ordered InP₀.₂As₀.₈ (Imm2, #44), +2.25% biaxial strain in the (100) plane, other dimensions held
functional: PBEsol
energy relative to the unstrained cell: 10.46 meV/atom
mean in-plane stress, positive in tension: 2.841 GPa

CsAuS2 (Cmcm)
functional: HSE06
calculated band gap: 2.1 eV